In2PtY5 (Pbam) by DFT-r2SCAN -> number of electrons in occupied 5p states per In atom 2.6, mean energy of the filled indium 5p states measured from the Fermi level -1.50 eV
UNa2B2O7 (C2/c) by DFT-r2SCAN -> number of electrons in occupied 2p states per O atom 4.7, band center ε_2p − E_VBM of occupied O states -2.70 eV
Rh2ZrCa (P4/mmm) by DFT-r2SCAN -> number of electrons in occupied 4d states per Zr atom 2.9, mean energy of the filled zirconium 4d states measured from the Fermi level -3.03 eV, number of electrons in occupied 4d states per Rh atom 8.5, mean energy of the filled rhodium 4d states measured from the Fermi level -2.59 eV
Cu2Rb3F6 (I4/mmm) by r²SCAN+U -> number of electrons in occupied 4p states per Rb atom 6.0, mean energy of the filled rubidium 4p states measured from the Fermi level -10.31 eV, number of electrons in occupied 3d states per Cu atom 9.5, mean energy of the filled copper 3d states measured from the Fermi level -2.91 eV, number of electrons in occupied 2p states per F atom 5.8, mean energy of the filled fluorine 2p states measured from the Fermi level -4.63 eV